When the band of the rock of NH2 bonded to Si (mixed with the rock of CH3 bonded to Si; 2 modes per cell) at the reacting site after the step N-H* + SiMe3(NMe2) → N-SiMe3* + HNMe2 on Si(100)-(2×1) with coadsorbed NH₂ and H (one pair per dimer, all NH₂ along one edge of the dimer row) (1.2 nm² supercell) is calculated with r²SCAN+rVV10 (remark: the product may have lower forms), the min. harmonic freq. in the band is 856 cm-1 and the highest harmonic frequency in the band is 860 cm-1.

We ran r²SCAN+rVV10 on the band of the bend of OH bonded to Si (mixed with the motion of the slab's own bonds; Si-O stretch of OH bonded to Si; 2 modes per cell) at the reacting site before the step O-H* + InMe3 → O-InMe2* + CH4 on α-cristobalite SiO₂(101) slab bearing 4.9 single silanols (≡Si-OH) per square nanometer of surface (1.6 nm² supercell) (remark: such values missed their lab check in r2SCAN+rVV10) and found that its min. harmonic freq. in the band is 957 cm-1 and its highest harmonic frequency in the band is 983 cm-1.